Formula; Space group; Case; Theory; Remark; Result
rock-salt lead polonide; -; neutral Hᵢ, Po-rich case, periodic cell with 32 atoms; r2SCAN+rVV10; -; energy of formation 1.84 eV
RbCdBiBr₅Cl; P1; -; HSE06 hybrid DFT; -; RbCdBiBr₆–RbCdBiCl₆ mixing energy (P312 endmembers as reference) 0.018 meV per atom
Zn₄P₆N₁₂O; I4̄3m; Sb_Zn, 1 of 8 replaced; r2SCAN meta-GGA; -; "unit cell dimension a 8.072 angstrom; average of the 4 shortest interatomic distances from the doping site 2.346 angstrom; ΔV_atom/V_atom 1.826 %"
PtNi₃Si₅; P3m1; Ga_Si (site 5 of 5), 1 of 20 replaced; r2SCAN+SOC; -; substitution energy 0.21 eV
SnGe₃Si₂N₈; R3̄m; B_Si, 1 of 4 replaced; HSE06 hybrid DFT; doubtful: it includes the strain energy of another functional's geometry; substitution energy 3.86 eV
Ta₆Co₇; R3̄m; -; N12; -; density of states within about 0.4 eV of the Fermi energy 1.196 states/eV per atom
Zr₂AuAg; P4mm; (110) slab, film 9.8 angstroms in thickness; r2SCAN meta-GGA; -; "nearest-neighbor distance averaged over all atoms 2.826 angstrom; slab thickness between the outermost nuclei 7.603 angstrom; minimum interatomic distance 2.754 angstrom"
WPt2; Immm; Ir substituting for Pt, 1 in 18; r2SCAN+SOC; -; density of states within about 0.4 eV of the Fermi energy 0.497 states/eV per atom
In₃GaTeSe₃; R3m; Si_Ga, 1 of 4 replaced; DFT-LDA; doubtful; "total magnetic moment per cell 0.368 Bohr magnetons; maximum site-projected spin moment 0.095 Bohr magnetons"
MgCdHg₃S₅; R3m; -; PET-OMAD-S (machine-learned potential); -; "single-crystal elastic constant C44 13.46 GPa; Voigt-Reuss-Hill Poisson ratio ν_VRH 0.380; isotropic aggregate VP 3.597 km/s; speed of sound (shear waves, polycrystal) 1.583 km/s; θD from the mean sound velocity 182.9 K"
MoPd₆Zn; P4/mmm; neutral Zn_Mo, 32-atom supercell, referenced to the pure elements; r2SCAN+SOC; -; energy of formation -1.35 eV
Pt5Zn4Ga; P4/mmm; (101) surface, 5.6 Å film; r2SCAN meta-GGA; -; electron work function 4.52 eV